Computed values

formula; symmetry; theory; modulus of rigidity [GPa]; elastic modulus [GPa]; Poisson's ratio σ; density [g/cm3]; bulk modulus (K) [GPa]; universal anisotropy factor A_U
Gd3NbO7; Cmcm; r2SCAN; 85.5; 215; 0.26; 7.57; 142; 0.23